Calculated properties

| Compound | Space group | Theory | Remark | Result |
|---|---|---|---|---|
| BaLa₃P₃S | P6̄m2, no. 187 | PET-OMat-S (machine-learned potential) | - | elastic constant C11 52.48 GPa; elastic constant C12 74.32 GPa; elastic constant C13 16.30 GPa; elastic constant C33 82.47 GPa; elastic constant C44 18.51 GPa |
| Fe2Co2PtNi | P4mm | SevenNet-0 (machine-learned potential) | - | elastic constant C11 162.0 GPa; elastic constant C12 173.9 GPa; elastic constant C13 168.2 GPa; elastic constant C33 203.2 GPa; elastic constant C44 87.47 GPa |
| BeY₂As₂Te | P6̄m2, no. 187 | SevenNet-l3i5 (machine-learned potential) | doubtful: the cell is unstable against strain in DFT | elastic constant C11 73.76 GPa; elastic constant C12 33.04 GPa; elastic constant C13 43.37 GPa; elastic constant C33 126.3 GPa; elastic constant C44 -13.23 GPa |
| SbAl₂NP₂ | I4̄m2, no. 119 | PET-OMAD-S (machine-learned potential) | - | elastic constant C11 124.3 GPa; elastic constant C12 49.91 GPa; elastic constant C13 79.75 GPa; elastic constant C33 120.7 GPa; elastic constant C44 -219.4 GPa |
| InAl₂NSb₂ | I4̄m2, no. 119 | PET-OMat-S (machine-learned potential) | - | elastic constant C11 54.58 GPa; elastic constant C12 71.86 GPa; elastic constant C13 61.56 GPa; elastic constant C33 70.98 GPa; elastic constant C44 19.50 GPa |
| RuNiSi | F4̄3m, no. 216 | PET-OMat-S (machine-learned potential) | - | elastic constant C11 193.6 GPa; elastic constant C12 181.5 GPa; elastic constant C44 -4.12 GPa |
| RbScH₄ | I4̄m2, no. 119 | MACE-MPA-0+D3(BJ) (machine-learned potential) | - | elastic constant C11 -5.17 GPa; elastic constant C12 93.77 GPa; elastic constant C13 6.36 GPa; elastic constant C33 108.6 GPa; elastic constant C44 -0.94 GPa |
| B2 TaRu | - | DFT (PBE) | doubtful: the cell is unstable against strain in DFT | elastic constant C11 133.2 GPa; elastic constant C12 313.5 GPa; elastic constant C44 84.43 GPa |